DFT results

At the MS2 level, As4BiP2Pd8SbSr4 (I4mm) (remark: doubtful: it includes the strain energy of another functional's geometry) shows a ΔEf of -0.73 eV/atom.

At the PBE+rVV10L level, BeGeAs2 (R3m) (remark: doubtful: it includes the strain energy of another functional's geometry) shows a ΔEf of -0.11 eV/atom.

At the DFT (PBE) level, Al12Mo2TiW (P-1) shows a ΔEf of -0.29 eV/atom.

At the DFT-LDA level, AlGe2O8Ta (I-4m2) shows a ΔEf of -2.55 eV/atom.

According to DFT (PBE), ordered Zr0.5Ti0.5N (R-3m) has a ΔEf of -1.67 eV/atom.

At the DFT-LDA level, AsBiS2Sb2Te4 (Cm) shows a ΔEf of -0.19 eV/atom.

According to PBE+D3, ordered Cd0.25Zn0.75O (Cm) (remark: doubtful: it includes the strain energy of another functional's geometry) has a ΔEf of -1.34 eV/atom.

At the DFT (PBEsol) level, CuLiS8Ti4 (F-43m) shows a ΔEf of -1.33 eV/atom.

At the r2SCAN meta-GGA level, Hg4SeS3 (Pmm2) (remark: doubtful: it includes the strain energy of another functional's geometry) shows a ΔEf of -0.26 eV/atom.

According to DFT (PBE), Hg3SSeBr2 (C2) has a ΔEf of -0.39 eV/atom.

At the DFT (PBE) level, In2GaTe3 (Immm) shows a ΔEf of -0.26 eV/atom.

At the PBE+D3(BJ) level, a sheet of HfSSe (P21/m) (layer count 1) shows a ΔEf of -1.42 eV/atom.

At the r2SCAN meta-GGA level, W2Mo2S7Se (Pm) (remark: doubtful: it includes the strain energy of another functional's geometry) shows a ΔEf of -0.90 eV/atom.

At the SevenNet-l3i5 (machine-learned potential) level, Au2LiNaO8Sc4 (P-1) shows a ΔEf of -2.53 eV/atom.

According to DFT (PBEsol), Cr2Hf3N8Ti3 (Immm) has a ΔEf of -1.59 eV/atom.

At the TPSS level, AlInN8Sc6 (P2) (remark: doubtful: it includes the strain energy of another functional's geometry) shows a ΔEf of -1.58 eV/atom.